HSE run on SrPt₂Ga₃ (space group P6/mmm) (remark: without LO-TO splitting) finished: top zone-centre optical mode = 237 cm^-1